compound  space group  system  method  result  measured
Cr2SiMoC4  P3m1, no. 156  -  BLYP  density of states within about 0.2 eV of the Fermi level 0.593 states/eV per atom; spin polarisation near the Fermi level 25.53 %; largest spin moment on one atom 1.935 μB  -
YScSi2  Amm2, no. 38  on the lattice of YScGe2  r²SCAN+SOC  density of states within about 0.2 eV of the Fermi level 0.536 states/eV per atom; mean Fermi velocity 4.259 10⁵ m/s  -
1T-ZrTe2  P-3m1  +4.5% uniaxial strain along [1-100]  r²SCAN+rVV10  density of states within about 0.2 eV of the Fermi level 0.192 states/eV per atom; mean Fermi velocity 3.543 10⁵ m/s  -
Sc2RuIn  P4/mmm, no. 123  at 6 GPa  mBEEF  density of states within about 0.2 eV of the Fermi level 0.345 states/eV per atom; mean Fermi velocity 5.769 10⁵ m/s  -
ordered Rb0.5Cs0.5O3  Cmmm, no. 65  -  r2SCAN  density of states within about 0.2 eV of the Fermi level 1.531 states/eV per atom  -
Ta3InB  Pm-3m, no. 221  on the lattice of Zr3InB  r²SCAN+SOC  density of states within about 0.2 eV of the Fermi level 1.031 states/eV per atom  -
TiMo2Si2C5  R3m, no. 160  -2% biaxial strain in the (0001) plane  r2SCAN  density of states within about 0.2 eV of the Fermi level 0.424 states/eV per atom; energy relative to the unstrained cell 12.04 meV/atom; mean in-plane stress, positive in tension -8.234 GPa  -
Hf2Pb  Cmcm, no. 63  -  HSE06  density of states within about 0.2 eV of the Fermi level 0.579 states/eV per atom  -
Sc2HfInC  P4/mmm, no. 123  +1.5% uniaxial strain along [110], other dimensions held  TASK  density of states within about 0.2 eV of the Fermi level 0.364 states/eV per atom  -
ZrMo2B2  I4/mmm, no. 139  on the lattice of ZrV2B2  r2SCAN  density of states within about 0.2 eV of the Fermi level 0.268 states/eV per atom; Drude plasma energy (mean over directions) 6.385 eV; Drude plasma energy (in the basal plane) 6.595 eV; Drude plasma energy (along c) 5.943 eV; resistivity times mean free path, ρλ (mean over directions) 10.47 10⁻¹⁶ Ω m²; resistivity times mean free path, ρλ (in the basal plane) 10.05 10⁻¹⁶ Ω m²  -
YCo2P2  I4/mmm, no. 139  -  revTPSS  density of states within about 0.2 eV of the Fermi level 0.380 states/eV per atom; spin polarisation near the Fermi level 1.51 %; largest spin moment on one atom 0.700 μB  -
BaCoCuP2  I-4m2, no. 119  -  PBEsol  density of states within about 0.2 eV of the Fermi level 0.788 states/eV per atom; shear modulus (Hill average) 41.63 GPa; Young's modulus (Hill average) 106.7 GPa; elastic constant C11 155.9 GPa; elastic constant C12 28.82 GPa; elastic constant C13 64.73 GPa  -
YNi4Cu  F-43m  -  HISS  density of states within about 0.2 eV of the Fermi level 0.411 states/eV per atom  -
MoRh  P-6m2, no. 187  -  optB88-vdW  density of states within about 0.2 eV of the Fermi level 0.962 states/eV per atom; mean Fermi velocity 4.777 10⁵ m/s; Drude plasma energy (mean over directions) 6.907 eV; Drude plasma energy (in the basal plane) 7.146 eV; Drude plasma energy (along c) 6.403 eV; resistivity times mean free path, ρλ (mean over directions) 5.941 10⁻¹⁶ Ω m²  -
Ag2Pd3Zn  P4/mmm, no. 123  -  LDA (VWN)  density of states within about 0.2 eV of the Fermi level 0.310 states/eV per atom  -
TiIrCu  Cmcm, no. 63  at 2.5 GPa  PBEsol  density of states within about 0.2 eV of the Fermi level 0.403 states/eV per atom  -
SbTe  I4/mmm, no. 139  -  LDA  density of states within about 0.2 eV of the Fermi level 0.395 states/eV per atom; mean Fermi velocity 11.51 10⁵ m/s  -
MgHfAu2  Fm-3m, no. 225  -  WC  density of states within about 0.2 eV of the Fermi level 0.495 states/eV per atom; mean Fermi velocity 6.626 10⁵ m/s  -
Hf2GaSi3  R-3m, no. 166  on the lattice of Hf2GaAl3  WC  density of states within about 0.2 eV of the Fermi level 0.571 states/eV per atom  -
Ti3Cu  Pm-3n  -  r²SCAN+rVV10  density of states within about 0.2 eV of the Fermi level 1.132 states/eV per atom  -
La2CoGe  R3m, no. 160  on the lattice of La2CoSi  LDA  density of states within about 0.2 eV of the Fermi level 1.076 states/eV per atom; mean Fermi velocity 2.429 10⁵ m/s  -
PdAg7  Fm-3m, no. 225  -  LDA  density of states within about 0.2 eV of the Fermi level 0.240 states/eV per atom  -
Zr3Te5Se  R3, no. 146  -  r²SCAN+D3(BJ)  density of states within about 0.2 eV of the Fermi level 0.172 states/eV per atom  -
Nb2InC  R-3m, no. 166  on the lattice of Zr2InC  TM  density of states within about 0.2 eV of the Fermi level 0.640 states/eV per atom; mean Fermi velocity 3.656 10⁵ m/s  -
Y2CuAgC  P4/mmm, no. 123  -  MS-PBEl  density of states within about 0.2 eV of the Fermi level 0.696 states/eV per atom  -
ordered Sn0.5Ge0.5  Imm2, no. 44  -  PBEsol  density of states within about 0.2 eV of the Fermi level 0.049 states/eV per atom  -
In3Ga2N4As  R3m, no. 160  +0.75% uniaxial strain along [0001]  r2SCAN  density of states within about 0.2 eV of the Fermi level 0.053 states/eV per atom; energy relative to the unstrained cell 0.515 meV/atom; uniaxial stress, positive in tension 1.510 GPa  -
Ni3Co  Pm-3m, no. 221  on the lattice of Ni3Sn  PBEsol+SOC  density of states within about 0.2 eV of the Fermi level 1.910 states/eV per atom; largest spin moment on one atom 1.875 μB; largest orbital moment on one atom, in size 0.140 μB  unstrained Ni3Co (Fm-3m): ordered moment 1.9 μB (for Co, neutron diffraction)
TaWSi2C4  P3m1, no. 156  -  BLYP  density of states within about 0.2 eV of the Fermi level 0.354 states/eV per atom  -
Mo4Ru3Al  P4/mmm, no. 123  on the lattice of Ta4Ru3Al  LDA  density of states within about 0.2 eV of the Fermi level 1.063 states/eV per atom  -
In2GaP2Bi  Cm, no. 8  -  MS2  density of states within about 0.2 eV of the Fermi level 0.039 states/eV per atom  -
MgLaNi2Bi2  P-3m1, no. 164  -  r2SCAN  density of states within about 0.2 eV of the Fermi level 0.574 states/eV per atom  -